Computed values

gaseous La(SiH3)Cl2⁻, doublet, anion of: dichloro(silyl)lanthanum; ωB97X-D3(BJ); La–Si separation 3.089 angstrom; central atom–ligand distance d(La–Cl) 2.665 angstrom; angle Cl-La-Cl 118 °; smallest ∠(Cl–La–Si) 113 °; maximum Cl–La–Si valence angle 114 °